Within r²SCAN+SOC, WMo (Cmmm) (remark: doubtful: it includes the strain energy of another functional's geometry) is found to have an energy relative to the Imma structure of 2.16 meV/atom.